Simulation summary

harmonic transition-state theory on rev-vdW-DF2 run on the reaction CF2* → CF* + F* on Ir(211) (remark: this method missed its lab check on barriers) finished: log10(kf/s⁻¹) at 200 °C = 5.7, log10(kf/s⁻¹) at 300 °C = 6.9, log10(kf/s⁻¹) at 400 °C = 7.7, log10 of the site-normalized backward rate constant in s⁻¹ at unit coverages, 300 °C = 1.5
harmonic transition-state theory on RPBE//rev-vdW-DF2 run on elementary step *SiI + *H → *HI + *Si on the Ni-terminated (100) surface of δ-phase Ni2Si (b < a < c setting) (remark: a bond is so stretched that an adsorbate may be little more than its pieces; a lower path, on which other bonds change too, may exist) finished: log10 k_fwd (s⁻¹ per site, unit coverages) at 200 °C = 0.1, log10 k_fwd (s⁻¹ per site, unit coverages) at 300 °C = 2.3, log10 k_fwd (s⁻¹ per site, unit coverages) at 400 °C = 3.9
harmonic transition-state theory on rev-vdW-DF2 run on dissociation of adsorbed OCHNCHO into adsorbed CHNCHO and O on Cu(111) (remark: this method missed its lab check on barriers) finished: log10(kf/s⁻¹) at 200 °C = -10.5, log10(kf/s⁻¹) at 300 °C = -6.4, log10(kf/s⁻¹) at 400 °C = -3.5, log10 of the site-normalized backward rate constant in s⁻¹ at unit coverages, 300 °C = 9.5
harmonic transition-state theory on r2SCAN+rVV10//rev-vdW-DF2 run on surface decomposition of CH2* to CH* + H* on the Si termination of TiSi2(111) in the C54 phase (remark: the same calculation in rev-vdW-DF2 missed its lab check on barriers) finished: log10(kf/s⁻¹) at 200 °C = 7.0, log10(kf/s⁻¹) at 300 °C = 8.0, log10(kf/s⁻¹) at 400 °C = 8.8, log10 of the site-normalized backward rate constant in s⁻¹ at unit coverages, 300 °C = 6.8
harmonic transition-state theory on RPBE//rev-vdW-DF2 run on reaction Ru(tmm)(CO)3* → Ru(tmm)(CO)2* + CO* on Ru(0001) precovered with 5.0 O per nm², 1.59 nm² cell, tmm: trimethylenemethane (remark: may be too fast, as any rise to the separated fragments isn't counted) finished: log10(kf/s⁻¹) at 200 °C = 12.7, log10(kf/s⁻¹) at 300 °C = 12.8, log10(kf/s⁻¹) at 400 °C = 12.8, log10 of the reactive sticking coefficient at 300 °C, neglecting site blocking by the layer = -5.2
harmonic transition-state theory on optB88-vdW//rev-vdW-DF2 run on H–acac bond cleavage in adsorbed Hacac to give acac* and H* on the (110) face of Mo, Hacac: acetylacetone (enol), acac: acetylacetonate (remark: the same calculation in rev-vdW-DF2 missed its lab check on barriers) finished: log10(kf/s⁻¹) at 200 °C = 8.8, log10(kf/s⁻¹) at 300 °C = 9.7, log10(kf/s⁻¹) at 400 °C = 10.3, log10 of the site-normalized backward rate constant in s⁻¹ at unit coverages, 300 °C = -3.5, log10 of the reaction probability per gas-surface collision at 300 °C = 0.0
harmonic transition-state theory on rev-vdW-DF2 run on reaction Ta((CH3)3CN)* → Ta(CH3C(CH2)(CH3)N)* + H* on Al-terminated Al3Ta(110) (remark: this method missed its lab check on barriers; the barrier may be too low, as DFT didn't follow the whole path) finished: log10(kf/s⁻¹) at 200 °C = 4.3, log10(kf/s⁻¹) at 300 °C = 5.7, log10(kf/s⁻¹) at 400 °C = 6.6, log10 of the site-normalized backward rate constant in s⁻¹ at unit coverages, 300 °C = 10.4
harmonic transition-state theory on rev-vdW-DF2 run on reaction Mo(N(CH3)2)* → Mo(CH3NCH2)* + H* on Si-terminated hexagonal MoSi2(10-11) (remark: this method missed its lab check on barriers; the surface itself rearranges; the barrier may be too low, as DFT didn't follow the whole path) finished: log10(kf/s⁻¹) at 200 °C = 6.3, log10(kf/s⁻¹) at 300 °C = 7.4, log10(kf/s⁻¹) at 400 °C = 8.1, log10 of the site-normalized backward rate constant in s⁻¹ at unit coverages, 300 °C = 8.9